First-principles data

With r2SCAN molecular dynamics, we obtain for one impact of a neutral 50 eV Ne atom on bare silicon (100) with p(2×2) dimer buckling (at normal incidence, aiming point 0.1 Å from the highest Si atom, line of incidence 0.10 Å from surface Si and 1.82 Å from Si at a depth of 1.4 Å, substrate at 0 K) (remark: not checked against measurements; the pseudopotentials make the closest collision's repulsion too low; the slab is thin for this impact; not converged with the k-mesh; one trajectory, not a mean) a number of bonds of the slab remaining broken among retained atoms, after relaxation of 14 and a bond formation count in the slab between the remaining atoms, after relaxing of 21.

With r2SCAN molecular dynamics, we obtain for one impact of a neutral 25 eV He atom on restructured variant of non-crystalline Si3N4 carrying both NH and F (normal-incidence trajectory, lateral offset 1.77 Å from H (0.7 Å above top) and 1.30 Å from N (at top), T = 0 K) (remark: not checked against measurements; one trajectory, not a mean; a learned potential made the glass) a no. of slab bonds still broken at the end of 0.00.

Calculations on one impact of a neutral 25 eV Ar atom on hydroxylated monoclinic HfO2(-111), with 2.3 terminal OH and 2.3 bridging OH per nm², after adding 6.1 HF per nm² (normal incidence, aimed 0.1 Å from the highest Hf atom, on a line passing 1.56 Å from an H 0.9 Å above the top and 1.62 Å from an H 0.8 Å above the top, slab at 0 K) with r2SCAN molecular dynamics (remark: not checked against measurements; a longer run might end differently; one trajectory, not a mean) yield a number of bonds of the slab remaining broken among retained atoms, after relaxation of 1 and a bond formation count in the slab between the remaining atoms, after relaxing of 1.

With r2SCAN molecular dynamics, we obtain for one impact of a neutral 25 eV Ar atom on clean Al(100) surface (0° incidence along the surface normal, b = 1.06 Å and b = 1.96 Å for two top-layer Al atoms, Ts = 0 K) (remark: not checked against measurements; one trajectory, not a mean) a number of bonds of the slab remaining broken among retained atoms, after relaxation of 9 and a bond formation count in the slab between the remaining atoms, after relaxing of 3.